At the transition-state theory on ωB97M-V//r²SCAN+rVV10 level, the reaction Ru(chd)(CO)3 → RuC9H8O3* (in which its C bonds to the surface's O; Ru(chd)(CO)3 = tricarbonyl(1,3-cyclohexadiene)ruthenium) on hydroxylated m-ZrO₂(1̄11) surface (4.5 bridging OH/nm²) (1.33 nm² cell, gas at 10 Pa) (remark: r2SCAN+rVV10 missed its lab check on sticking probabilities; with estimated vibrations) shows a log10 of the rate constant of the reaction from the adsorbed state in s⁻¹ (250 °C) of 1.5. According to transition-state theory on optB88-vdW//r²SCAN+rVV10, the reaction Mo(NtBu)2(NMe2)2 → Mo(NtBu)(NMe2)2* + NtBu* (Mo(NtBu)2(NMe2)2 = bis(tert-butylimido)bis(dimethylamido)molybdenum) at a full inhibitor layer of aniline (bound by aniline → C6H6N* + ½ H2; 2.6 per nm²), less one molecule per cell, on pristine Mo(110) (1.54 nm² cell, gas at 10 Pa) (remark: not checked against measurements; with estimated vibrations) has a log10 of the rate constant of the reaction from the adsorbed state in s⁻¹ (250 °C) of -7.0. According to transition-state theory on rev-vdW-DF2//r²SCAN+rVV10, the reaction Mo(CO)6 → Mo(CO)5* + CO at a full inhibitor layer of benzenethiol (bound by PhSH + OH* → C6H5S* + H2O; 2.7 per nm²), less one molecule per cell, on a-Al₂O₃ slab with 7.2 surface OH per nm² (1.11 nm² cell, gas at 10 Pa) (remark: not checked against measurements; one patch of a glass that a learned potential made; the slab has a lower form; with estimated vibrations) has a log10 of the rate constant of the reaction from the adsorbed state in s⁻¹ (250 °C) of -2.6. At the transition-state theory on ωB97M-V//r²SCAN+rVV10 level, the reaction Ru(tmm)(CO)3 → Ru(tmm)(CO)2* + CO (Ru(tmm)(CO)3 = tricarbonyl(trimethylenemethane)ruthenium) at a full inhibitor layer of butyltrihydroxysilane (bound by Si(nBu)(OH)3 → SiC4H11O3* + H*; 2.8 per nm²) on methylated amorphous SiO2 (a model of SiOCH), with 2.8 Si-CH3 and 1.4 OH per nm² (1.45 nm² cell, gas at 10 Pa) (remark: not checked against measurements; a surface atom is drawn up, over an unknown barrier; an unconfirmed saddle; one patch of a glass that a learned potential made; the slab may have a lower form; with estimated vibrations) shows a log10 of the rate constant of the reaction from the adsorbed state in s⁻¹ (250 °C) of -4.2. At the transition-state theory on ωB97M-V//r²SCAN+rVV10 level, the reaction [C4H8O]* + Ru(chd)(CO)3 → [C4H8O]Ru(chd)(CO)2* + CO (Ru(chd)(CO)3 = tricarbonyl(1,3-cyclohexadiene)ruthenium) at a full inhibitor layer of butanal (bound by butanal → C4H8O*; 0.9 per nm²) on NH₂/NH-terminated amorphous Si₃N₄ (4.3 NH₂/nm², 4.3 NH/nm²) (1.16 nm² cell, gas at 10 Pa) (remark: not checked against measurements; a structure isn't fully relaxed; from a constrained structure, not a true saddle; its edge-sharing tetrahedra may be unusually reactive; one patch of a glass that a learned potential made; the slab has a lower form; with estimated vibrations) shows a log10 of the rate constant of the reaction from the adsorbed state in s⁻¹ (250 °C) of -27.4. According to transition-state theory on HSE06-D3(BJ)//r²SCAN+rVV10, the reaction MoO2Cl2 → MoO2Cl* + Cl* at a full inhibitor layer of acetylacetone (enol) (bound by Hacac + OH* → C5H7O2* + H2O; 3.3 per nm²), less one molecule per cell, on a-HfO₂ slab with 6.7 surface OH per nm² (1.19 nm² cell, gas at 10 Pa) (remark: not checked against measurements; from a constrained structure, not a true saddle; one patch of a glass that a learned potential made; the top may be a constrained point on the way into the layer; with estimated vibrations) has a log10 of the rate constant of the reaction from the adsorbed state in s⁻¹ (400 °C) of 2.3. At the transition-state theory on rev-vdW-DF2//r²SCAN+rVV10 level, the reaction [C6H6N]* + MoCp2H2 → H* + [C6H6N]MoH(C5H5)2 (MoCp2H2 = bis(cyclopentadienyl)dihydridomolybdenum) at a full inhibitor layer of aniline (bound by aniline → C6H6N* + ½ H2; 4.5 per nm²) on bare TiN(100) slab (1.78 nm² cell, gas at 10 Pa) (remark: not checked against measurements; from a constrained structure, not a true saddle; its electronic state is in doubt; with estimated vibrations) shows a log10 of the rate constant of the reaction from the adsorbed state in s⁻¹ (250 °C) of -36.7. At the transition-state theory on rev-vdW-DF2//r²SCAN+rVV10 level, the reaction HfCp2Cl2 → Hf(C5H5)2Cl* + Cl* (HfCp2Cl2 = dichlorobis(cyclopentadienyl)hafnium) on OH-covered Cu₂O(100) (5.6 bridging OH per nm²), a model for native Cu oxide (1.43 nm² cell, gas at 10 Pa) (remark: this method missed its lab check on sticking probabilities; with estimated vibrations) shows a log10 of the rate constant of the reaction from the adsorbed state in s⁻¹ (250 °C) of 10.4. According to transition-state theory on HSE06-D3(BJ)//r²SCAN+rVV10, the reaction OH* + BuSH → SBu* + H2O (BuSH = butanethiol) on amorphous Si₂N₂O surface terminated with 1.7 NH₂, 3.4 OH and 3.4 NH groups per nm² (1.18 nm² cell, gas at 10 Pa) (remark: r2SCAN+rVV10 missed its lab check on sticking probabilities; its edge-sharing tetrahedra may be unusually reactive; one patch of a glass that a learned potential made; the slab has a lower form; with estimated vibrations) has a log10 of the rate constant of the reaction from the adsorbed state in s⁻¹ (250 °C) of -4.1. At the transition-state theory on rev-vdW-DF2//r²SCAN+rVV10 level, the reaction HfCp(NMe2)3 → Hf(C5H5)(NMe2)2* + NMe2* (HfCp(NMe2)3 = (cyclopentadienyl)tris(dimethylamido)hafnium) at a full inhibitor layer of benzotriazole (bound by benzotriazole → C6H4N3* + ½ H2; 4.7 per nm²), less one molecule per cell, on pristine Cu(111) (1.48 nm² cell, gas at 10 Pa) (remark: not checked against measurements; a surface atom is drawn up, over an unknown barrier; from a constrained structure, not a true saddle; the inhibitors move aside, over an unknown barrier; with estimated vibrations) shows a log10 of the rate constant of the reaction from the adsorbed state in s⁻¹ (250 °C) of -18.6. At the transition-state theory on optB88-vdW//r²SCAN+rVV10 level, the reaction Hf(NMe2)4 → Hf(NMe2)3* + NMe2* (Hf(NMe2)4 = tetrakis(dimethylamido)hafnium) at a full inhibitor layer of 2,2,6,6-tetramethyl-3,5-heptanedione (enol) (bound by Hthd → C11H19O2* + ½ H2; 1.9 per nm²) on pristine Ru(0001) (1.57 nm² cell, gas at 10 Pa) (remark: not checked against measurements; from a constrained structure, not a true saddle; with estimated vibrations) shows a log10 of the rate constant of the reaction from the adsorbed state in s⁻¹ (250 °C) of -39.5. According to transition-state theory on optB88-vdW//r²SCAN+rVV10, the reaction Ge-H* + PH3 → Ge-PH2* + H2 on Ge(100)-(2×1), with one H on each dimer atom (1.28 nm² cell, gas at 10 Pa) (remark: r2SCAN+rVV10 missed its lab check on sticking probabilities; with estimated vibrations) has a log10 of the rate constant of the reaction from the adsorbed state in s⁻¹ (250 °C) of -6.4. According to transition-state theory on rev-vdW-DF2//r²SCAN+rVV10, the reaction Si-H* + SiH3Me → Si-SiH2Me* + H2 (SiH3Me = methylsilane) on Si(100)-(2×1), with one H on each dimer atom (1.18 nm² cell, gas at 10 Pa) (remark: this method missed its lab check on sticking probabilities; with estimated vibrations) has a log10 of the rate constant of the reaction from the adsorbed state in s⁻¹ (250 °C) of -8.5. At the transition-state theory on optB88-vdW//r²SCAN+rVV10 level, the reaction O-H* + Ru(EtCp)(NC4H4) → O-Ru(NC4H4)* + EtCpH (Ru(EtCp)(NC4H4) = (ethylcyclopentadienyl)(pyrrolyl)ruthenium) on a-MoO₃ with 4.1 OH/nm² (Mo native oxide model) (1.46 nm² cell, gas at 10 Pa) (remark: r2SCAN+rVV10 missed its lab check on sticking probabilities; one patch of a glass that a learned potential made; with estimated vibrations) shows a log10 of the rate constant of the reaction from the adsorbed state in s⁻¹ (250 °C) of -1.2. According to transition-state theory on rev-vdW-DF2//r²SCAN+rVV10, the reaction O-[C6H11]* + Ru(EtCp)2 → O-Ru(EtCp)* + [C6H11]EtCp (Ru(EtCp)2 = bis(ethylcyclopentadienyl)ruthenium) at a full inhibitor layer of 3-hexyne (bound by hexyne + H* → C6H11*; 2.7 per nm²), less one molecule per cell, on a-TiO₂ slab with 4.1 surface OH per nm² (1.46 nm² cell, gas at 10 Pa) (remark: not checked against measurements; an unconfirmed saddle; one patch of a glass that a learned potential made; with estimated vibrations) has a log10 of the rate constant of the reaction from the adsorbed state in s⁻¹ (250 °C) of -8.3. According to transition-state theory on rev-vdW-DF2//r²SCAN+rVV10, the reaction [C5H7O2]* + Hf(NMe2)4 → NMe2* + [C5H7O2]Hf(NMe2)3* (Hf(NMe2)4 = tetrakis(dimethylamido)hafnium) at a full inhibitor layer of acetylacetone (enol) (bound by Hacac + OH* → C5H7O2* + H2O; 3.1 per nm²) on amorphous Ta2O5 with 4.7 OH per nm² (1.27 nm² cell, gas at 10 Pa) (remark: not checked against measurements; an unconfirmed saddle; one patch of a glass that a learned potential made; the slab has a lower form; with estimated vibrations) has a log10 of the rate constant of the reaction from the adsorbed state in s⁻¹ (250 °C) of -11.4.